First-principles data

At the DFT-LDA level, nickel shows a magnetization M of 0.60 μB/atom. As measured, Ni (Fm-3m) has a saturation moment per atom of 0.6 μB (bulk).

According to SevenNet-0 (machine-learned potential), Cl₄MgZn (space group Cmmm, #65) has a ΔE_f of -1.49 eV per atom.